DFT results

rutile GeO2 [P42/mnm] by GW (G0W0@PBEsol) => calculated energy gap 3.7 eV [lab value: optical gap = 5.35 eV (rutile, direct-allowed transition)]
AlIn2GaAs4 [P-42m], -0.8% uniaxial strain along [001] by GGA-PBEsol => strain energy 0.305 meV/atom, tension-positive uniaxial stress -0.453 GPa